Computed values

crystal  symmetry  theory  remark  mixing energy relative to KPH and KAsH in the P1 structure [meV/atom]
K2AsPH2  P1  HSE06  doubtful: it includes the strain energy of another functional's geometry  4.506
K$_{4}$As$_{3}$PH$_{4}$  P1  PBEsol  -  4.069